{"formula": "periodic (001) heterostructure of alternating SrTiO3 and SrHfO3 perovskite layers", "case": "alternating 1 and 1 cation planes, zero stress", "xc": "DFT-LDA", "remark": "not checked against measurements", "energy relative to 0.5 perovskite SrTiO3 + 0.5 perovskite SrHfO3 [meV per formula unit]": 67.8}